Computed values

monoclinic HfO2, Fe in an interstitial position, total magnetic moment 4 μB for q = +2 and 3 μB for q = +1; HISS (remark: the host also self-traps holes; such values missed their lab check); vertical emission energy if radiative (hole capture at charge +1): 3.07 eV; vertical photoionization energy (hole release from charge +2): 5.09 eV
wurtzite GaN [P63mc], Sc on Ga's site next to interstitial N, net spin 1 μB at charge +2 and 2 μB at charge +1; HSE06 (remark: such energies were too low in their lab check); vertical emission energy if radiative (electron capture at charge +2): 1.09 eV; vertical photoionization energy (hole release from charge +2): 2.12 eV